| formula | space group | method | remark | formation energy [eV per atom] |
|---|---|---|---|---|
| Ac2HfN2O2 | No. 139 | revTPSS | - | -2.40 |
| CaPtSi3 | No. 65 | r2SCAN | - | -0.63 |
| TiPtSi2 | No. 47 | LAK | - | -0.45 |
| Cs3RbK2Sb2 | No. 156 | PET-MAD-S 1.6 (machine-learned potential) | - | -0.56 |
| CrVMoN3 | P3m1 | PBEsol | doubtful | -0.66 |
| SrAl2SnO6 | No. 155 | PBEsol | - | -2.51 |
| Mg2Pt2Si3 | C2/m | PBEsol | - | -0.58 |
| Re2Ti2S3Te5 | No. 156 | rVV10 | - | -0.36 |